Simulation summary

formula	space group	system	theory	remark	result
orthorhombic HfTiN	Pmn2<sub>1</sub>	-	GGA-PBE	doubtful: the average over energy may be far from the value at the Fermi level itself, and can even change the other way	density of states within about 0.2 eV of the Fermi level 0.467 states/eV per atom
MnFeNi2	Cmmm	+1.2% biaxial strain in the (100) plane	GGA-PBEsol	-	density of states within about 0.4 eV of the Fermi level 1.045 states/eV per atom; largest spin moment on one atom 2.860 μB; energy relative to the unstrained cell 4.024 meV/atom; mean in-plane stress, positive in tension 4.871 GPa
CuPt-ordered GaP<sub>0.5</sub>As<sub>0.5</sub>	-	-	r2SCAN+D3(BJ)	-	volume 21 Å³ per atom
Hg3SeTe2	P3m1	-	Stillinger-Weber (force field)	-	volume 32 Å³ per atom